With r2SCAN ΔSCF on r2SCAN+rVV10 geometries, we obtain for a surface Hf atom (bonded to 6 O, and to Cl of the adsorbate; 2.4 Å below the adsorbate-free surface's top heavy atom) beside reacted HCl (split into Cl (on Hf) and H (on O)) on hydroxylated m-HfO2(-111) termination (per nm²: 2.3 terminal OH, 2.3 μ-OH, 2.3 H2O) (0.76 nm⁻² coverage) (remark: its lab check passed, but had no case like this; other products may be lower; less sure for a transition metal in a compound) an EB(Hf 4f7/2) − EB(substrate Hf 4f7/2) of 0.23 eV, a Hf 4f7/2 initial-state shift vs. the substrate line of 0.20 eV and a final-state component of the Hf 4f7/2 CLS (referenced to the substrate line) of 0.03 eV.